First-principles data

crystal  symmetry  case  theory  maximum power factor divided by relaxation time at 300 K with a Seebeck coefficient magnitude of at least 100 μV/K [×10¹⁰ W/(m K² s)]  maximum power factor divided by relaxation time at 900 K with a Seebeck coefficient magnitude of at least 100 μV/K [×10¹⁰ W/(m K² s)]
GeN$_2$Sr$_2$  Cmce  n-type conduction  HSE06 + spin-orbit coupling  6.5  22